First-principles data

Within HSE06+D3, BiCuTe2 in Pnma is found to have an atomic volume of 28 A^3/atom.
Within r2SCAN+U+rVV10, Ca9MnO8(AsO4)2 in R-3m is found to have an atomic volume of 14 A^3/atom.